Simulation summary

crystal & symmetry & functional & birefringence δ & refractive index \\
\hline
lithium tetrachloroiodate & P$\bar{1}$, #2 & r2SCAN, of the electrons alone & 0.533 & 1.947 \\
KNa$_{2}$PO$_{4}$ & I$\bar{4}$2m, #121 & r2SCAN, of the electrons alone, at long wavelengths & 0.012 & 1.520 \\
NaPbLaCl6 & P3 & r2SCAN, of the electrons alone, at long wavelengths & 0.055 & 1.972 \\
Rb$_{4}$CaSb$_{2}$ & R$\bar{3}$m, #166 & r2SCAN, of the electrons alone & 0.097 & 2.541 \\
potassium tetrabromoplatinate & P4/mmm, #123 & r2SCAN, of the electrons alone, at long wavelengths & 0.186 & 1.740 \\
YBi$_{2}$O$_{3}$Cl$_{3}$ & P2$_{1}$/m, #11 & r2SCAN, of the electrons alone, at long wavelengths & 0.208 & 2.194 \\
Be$_{2}$AlF$_{7}$ & R$\bar{3}$, #148 & r2SCAN, of the electrons alone, at long wavelengths & 0.006 & 1.319 \\
K$_{2}$PtSe$_{2}$ & Immm, #71 & r2SCAN, of the electrons alone, at long wavelengths & 0.955 & 2.359 \\